DFT results

crystal; space group; system; method; remark; result; experiment
Ba₃CaCo₂N₂Na₂; Fmmm; -; PBEsol; doubtful: the cell and its end members may not have kept one structure; energy of mixing from Ba2CoNaN and Ca2CoNaN in the P4/mmm structure 29.33 meV/atom; -
ordered RbCl₀.₂I₀.₈; Immm; -; WC; doubtful: it includes the strain energy of another functional's geometry; formation energy -1.88 eV per atom; -
Mn2Ni4Zn3; C2/m; -; PBEsol; -; calculated band gap 0.00 eV; -
Ba₃O₉SnTi₂; Cmm2; point defect Oᵢ⁰, 30-atom supercell, elemental reference states; r2SCAN+D3(BJ); -; formation energy 1.74 eV; -
AuZn₅; P2₁/m; -; PBEsol; without LO-TO splitting; highest zone-center phonon 203 cm⁻¹; -
Ga₉Mg₂Zn; P4/mmm; point defect Cd_Ga (site 3 of 4), sublattice concentration 1/18; r²SCAN; -; density of states within about 0.4 eV of the Fermi level 0.325 states/eV per atom; -
CoIrRh₂Zr₄; Pm; -; PBEsol; -; "density of states within about 0.4 eV of the Fermi level 0.659 states/eV per atom; energy of mixing from Zr4Rh3Co and Zr4Ir3Co in the Pm structure -5.093 meV/atom"; -
As₃GaIr₄La₂; P4̄m2; point defect V_As⁰ (5-fold site), 30-atom supercell, elemental reference states; r²SCAN; -; formation energy 3.00 eV; -
In₂La₂Pd (010); C2/m; 6.0 Å thick film; PBEsol; -; surface energy 1.00 J/m²; -
Ni₂Si (dinickel silicide); P4/nmm; (100) facet, 11.9 Å thick film; MS1; -; work function 4.71 eV; Ni2Si (Pnma): work function 4.94 eV
InGa4PAs4; R3m; (11-20) surface, 6.0 Å film; r2SCAN+D3(BJ)-ATM; -; electron affinity 4.70 eV; -
Co₄GaMn₃; I4/mmm; -; PBEsol; without LO-TO splitting; highest zone-center phonon 310 cm⁻¹; -